{"compound": "(11-20) rhombohedral Cd4ZnSTe4 surface", "space_group": "#160", "system": "8.9 Å slab", "method": "PBEsol", "VBM depth below vacuum [eV]": 5.38}
{"compound": "tetragonal CrNi9Cu2", "space_group": "#123", "system": "neutral Ni on the Cr site (Ni_{Cr}), 48-atom supercell", "method": "r2SCAN", "remark": "doubtful", "net μ_spin per cell [μB]": 26.84}
{"compound": "(10-10) hexagonal Ca3NiAl3Si2 surface", "space_group": "#189", "system": "17.7 Å slab", "method": "PBEsol", "N(E) within ~0.2 eV of EF [states/eV per atom]": 0.562}
{"compound": "HfTaN", "space_group": "P4/nmm", "method": "PBEsol", "bulk modulus K [GPa]": 239}